Computed values

r2SCAN+U predicts that olivine-type lithium cobalt arsenate has a net magnetic moment of 0.00 μB per atom.
DFT (r2SCAN) gives copper mercury rhenium oxide (CuHgReO$_{4}$) (F$\bar{4}$3m, cubic) a volume of 22.1 Å³ per atom.
DFT (r2SCAN) gives Li$_{2}$RuO$_{3}$ (lithium ruthenate) (C2/c, monoclinic) a net magnetic moment of 0.33 μB per atom.
DFT (r2SCAN) predicts that calcium iridium silicide (Ca$_{2}$Ir$_{3}$Si) (R$\bar{3}$m, rhombohedral) has a formation energy of -0.69 eV per atom.
r2SCAN+U gives lithium nickel iron oxide (LiNiFe$_{4}$O$_{8}$) (R3m, rhombohedral) a net magnetic moment of 0.50 μB per atom.
hybrid DFT (HSE06) predicts that barium praseodymium manganese sulfide (BaPr$_{2}$MnS$_{5}$) (I4/mcm, tetragonal) (remark: 4f levels left out) has a calculated band gap of 2.11 eV.
r2SCAN+U gives NaMnPd2O6 (C2/m) a formation energy of -1.18 eV per atom.
DFT (PBE) predicts that rubidium gadolinium iodide (Rb$_{3}$GdI$_{6}$) (P2$_{1}$/c, monoclinic) has a density of 3.82 g/cm³, an energy above competing phases of -12 meV/atom and a cohesive energy of 2.89 eV/atom.
DFT (r2SCAN) predicts that Mn5Ge2P (Cmcm) has a density of 7.00 g/cm³, an energy above competing phases of 61 meV/atom, a cohesive energy of 3.68 eV/atom and a states at Fermi level of 0.42 per eV per atom.
r2SCAN+rVV10 gives thallium lanthanum fluoride (TlLaF$_{4}$) (I4$_{1}$/amd, tetragonal) a calculated band gap of 4.69 eV.
DFT (r2SCAN) gives Zr$_{3}$C$_{2}$N (Immm, orthorhombic) a formation energy of -1.37 eV per atom.
a learned potential, on a structure that the potential relaxed and DFT didn't predicts that NdO$_{4}$H$_{5}$ (Pnma, orthorhombic) has a volume by a learned potential, on a structure that it relaxed and DFT didn't of 8.98 Å³ per atom, a formation energy by a learned potential, on a structure that it relaxed and DFT didn't of -1.780 eV per atom and an energy above rivals by a learned potential, on a structure that it relaxed and DFT didn't of 48 meV per atom.
PET-MAD, by heating in classical dynamics gives lanthanum niobium tungsten oxide (LaNb$_{3}$WO$_{12}$) (Pm, monoclinic) (temperature: 1200) a temperature of its mean structure's first change of symmetry in dynamics under a universal potential of 412 K.
DFT (r2SCAN) gives Be3MoN3 (P63/mmc) a calculated band gap of 0.00 eV.
DFT (PBE) predicts that MnP-type rhodium monoarsenide has a formation energy of -0.47 eV per atom.
rev-vdW-DF2 gives Ge$_{2}$AsNCl$_{2}$ (Pc, monoclinic) a net magnetic moment of 0.00 μB per atom.